DFT results

Task: estimate the GGA-PBEsol result for Sn in P63/mmc.
Answer: elastic Debye temperature 201.3 K
As measured, Sn (I41/amd) has a Debye temperature of 200 K (low-temperature value).

Task: estimate the r²SCAN result for Al$_2$AgTi in P-6m2, hexagonal.
Answer: elastic Debye temperature 461.2 K